Simulation summary

ωB97M-V//r²SCAN+rVV10 gives the reaction [C2H3O2]* + Ru(acac)2(CO)2 → [C2H3O2]Ru(acac)2(CO)* + CO (Ru(acac)2(CO)2 = bis(acetylacetonato)dicarbonylruthenium) at a full inhibitor layer of acetic acid (bound by AcOH + OH* → C2H3O2* + H2O; 0.7 per nm²) on methyl-functionalized amorphous SiO2 (model of SiOCH) with 2.8 Si-CH3/nm² and 1.4 OH/nm² (lateral cell area: 1.45 nm²) (remark: not checked against measurements; crowded by its periodic images; one patch of a glass that a learned potential made; the slab may have a lower form) an activation barrier (from the adsorbed state) of 2.49 eV. r²SCAN+rVV10 gives the reaction MoO2(acac)2 → MoO(acac)2* + O* (MoO2(acac)2 = bis(acetylacetonato)dioxomolybdenum) on bare Ru(0001) (1.57 nm² cell) (remark: this method missed its lab check on barriers; a bond of the adsorbed molecule is much longer than in the gas; an unconfirmed saddle) an activation barrier (from the adsorbed state) of 0.20 eV. r²SCAN+rVV10 gives the reaction C2H5O* + H2O → EtOH + OH* at a full inhibitor layer of ethanol (bound by EtOH + OH* → C2H5O* + H2O; 3.4 per nm²) on native oxide of tungsten, modeled as amorphous WO3 with 4.1 OH per nm² (lateral cell area: 1.46 nm²) (remark: this method missed its lab check on layers' densities and losses; a lower path may exist; one patch of a glass that a learned potential made) an activation barrier (from the adsorbed state) of 1.50 eV and a transition-state energy (relative to the separated reactants) of 0.88 eV. optB88-vdW//r²SCAN+rVV10 predicts that the reaction Mo(C6H6)(C6H6·H)* + H2 → MoH(C6H6)(C6H6·H)* + H* (with that H on an atom that held the fragment) on β-Si3N4(0001) with 6.0 OH and 6.0 NH per nm², carrying the product of O-H* + Mo(C6H6)2 → O-Mo(C6H6)(C6H6·H)* (1.50 nm² cell) (remark: not checked against measurements; a higher saddle may lie on the way; a lower path may exist; the slab has a lower form) has an activation barrier (from the adsorbed state) of 0.94 eV and a transition-state energy (relative to the separated reactants) of 0.83 eV. optB88-vdW//r²SCAN+rVV10 predicts that the reaction HfCp2Me2 → C12H15Hf* + H* (by C-H scission; HfCp2Me2 = bis(cyclopentadienyl)dimethylhafnium) on bare cobalt(0001) (lateral cell area: 0.84 nm²) (remark: r2SCAN+rVV10 missed its lab check on barriers; crowded by its periodic images) has an activation barrier (from the adsorbed state) of 0.43 eV and a transition-state energy (relative to the separated reactants) of -0.61 eV. rev-vdW-DF2//r²SCAN+rVV10 predicts that the reaction [C2H5S]* + Ru(EtCp)2 → EtCp* + [C2H5S]Ru(EtCp) (Ru(EtCp)2 = bis(ethylcyclopentadienyl)ruthenium) at a full inhibitor layer of diethyl disulfide (bound by Et2S2 → 2 C2H5S*; 2.8 per nm²) on bare TiN(100) (1.78 nm² cell) (remark: not checked against measurements; from a constrained structure, not a true saddle; its electronic state is in doubt) has an activation barrier (from the adsorbed state) of 5.37 eV. rev-vdW-DF2//r²SCAN+rVV10 gives the reaction C5H15N2Si* → CH3* + C4H12N2Si* at a full inhibitor layer of tris(dimethylamino)(methyl)silane (bound by SiMe(NMe2)3 → SiC5H15N2* + C2H6N*; 1.3 per nm²) on bare tungsten(110) (lateral cell area: 1.48 nm²) (remark: r2SCAN+rVV10 missed its lab check on layers' densities and losses; a higher saddle may lie on the way) an activation barrier of 1.13 eV. HSE06-D3(BJ)//r²SCAN+rVV10 gives the reaction Ru(acac)2* + H2 → RuH(acac)* + Hacac on amorphous MoO3 with 4.1 OH per nm² (a model of molybdenum's native oxide), carrying the product of O-H* + Ru(acac)3 → O-Ru(acac)2* + Hacac (lateral cell area: 1.46 nm²) (remark: not checked against measurements; one patch of a glass that a learned potential made; the precursor's own reaction is doubtful) an activation barrier (from the adsorbed state) of 1.48 eV, a transition-state energy (relative to the separated reactants) of 1.38 eV, a reaction energy (from the separated reactants to the adsorbed products) of -0.16 eV, a reaction energy (from the separated reactants to the separated products) of 1.76 eV and a desorption energy of the gaseous product of 1.92 eV.